Computed values

According to PBEsol, Tl2BiO5 (C2/c) has a volume per atom of 15.2 Å³ per atom.
According to PBEsol, TaMo2Si2C5 (P3m1) has a calculated energy band gap of 0.00 eV.
At the HSEsol level, TiVIr6 (P-6m2) (at a pressure of 10 GPa) shows a N(E) within ~0.2 eV of EF of 0.319 states/eV per atom.
At the HSEsol level, LaN2 (Fm-3m) (remark: doubtful: the cell is unstable against strain in DFT) shows a C11 of -174.7 GPa, a C12 of 255.8 GPa and a C44 of 39.82 GPa.
According to r²SCAN+D3(BJ)-ATM+SOC, C2H6Cl5TaTe (Cmc21) has a calculated minimum direct band gap of 2.029 eV.
At the PBEsol level, Li3CdIr4Rh4Al4 (P-43m) shows an E_form of -0.50 eV/atom.
At the r2SCAN level, MgAgAlSe3 (Cm) (uniaxial [010] strain of -3%) shows an effective mass of electrons of 0.18 m_0.
According to HSE06, chalcopyrite CuBSe2 has a volume per atom of 17.0 Å³ per atom.